DFT results

crystal; symmetry; theory; computed band gap [eV]; measured
BaTa2O3(AsO4)2; #167; r²SCAN; 3.9; -
BaAg2GeS4; I-42m; HSE06; 1.6; band gap = 2.02 eV (tetragonal)
RbGaO; #119; r²SCAN; 0.6; -
H2O; #224; r²SCAN; 6.9; H2O (ice, P63/mmc): optical gap = 7.4 eV (ultraviolet absorption edge)
Rb2NbVO6; #26; HSE06; 4.9; -
Ba2Cu2O3; C2/m; HSE06; 3.5; -
ThOI2; R3m; r2SCAN+rVV10; 1.8; -
ThB2; #191; PBE; 0.0; -